Calculated properties

According to RPBE, a single Co adatom on Ni(111) under 1.5% of biaxial compression has a closest Ni separation at the diffusion saddle point (lowest-barrier hop) of 2.24 Å, a saddle-point height over the outermost atom of the clean surface, lowest-energy hopping path of 1.77 Å, a Bader charge at the saddle point for the most favorable hop of 0.21 e and a magnitude of the adatom's Hirshfeld magnetic moment (spin only) at the easiest hop's transition state of 2.24 Bohr magnetons.